Simulation summary

| crystal | symmetry | theory | magnetization M [Bohr magnetons per atom] |
|---|---|---|---|
| stannite CuMn₂InSe₄ | - | DFT-r2SCAN | 0.0 |
| Pd₂Tl | Pnma | DFT-r2SCAN | 0.0 |
| elemental selenium (Se) | R3̄m | DFT-PBE | 0.0 |
| (C4H4N2)(I2) | P-1 | r²SCAN+rVV10 | 0.0 |